Computed values

Within r2SCAN, a (101)-oriented tetragonal AgCu$_{7}$In$_{8}$Te$_{16}$ surface (space group I$\bar{4}$) (remark: may be polar) is found to have an E$_{surf}$ of 0.42 J m-2.